[r2SCAN+rVV10] adsorbed F2 on clean TiN(100), coverage 0.86 per nm², reacted: split into 2 × F (on Ti), 1 F-F bond opened: shortest bond from adsorbate F to surface Ti = 1.80 Å